DFT results

formula	space group	system	functional	remark	result
orthorhombic ordered MgTe$_{0.25}$Se$_{0.5}$S$_{0.25}$	Pmn2$_{1}$	-	r2SCAN meta-GGA	-	incompressibility 48 GPa
SrAl2SiO3N2	P212121	-	r2SCAN meta-GGA	-	net spin moment 0.00 Bohr magnetons per atom
monoclinic BaAlO$_{4}$B	P2$_{1}$/c	-	HSE06 with spin-orbit coupling	-	calculated VBM–CBM gap 6.45 eV
triclinic TbNaSi$_{2}$O$_{6}$	P-1	-	r2SCAN meta-GGA	4f levels left out	calculated VBM–CBM gap 4.92 eV
monoclinic Co$_{13}$Fe$_{2}$ (510) surface	C2/m	slab: large	RPBE	-	DFT-RPBE adsorption energy E$_{ads}$ of O -0.127 eV
hexagonal Sn$_{4}$Ir$_{7}$B$_{3}$ (10-10) surface	P6$_{3}$/m	-	r2SCAN meta-GGA	-	surface energy γ 1.29 J/m^2
rhombohedral HfMgO$_{3}$	R3c	-	r2SCAN meta-GGA	-	E$_{f}$ -3.47 eV atom⁻¹
NaLi2In6	Immm	(112) surface	r2SCAN meta-GGA	-	work function φ 3.60 eV